Calculated properties

## SrCa₂(PO₄)₂ (R3̄, #148)
G0W0 with spin-orbit coupling results
calculated bandgap energy: 8.88 eV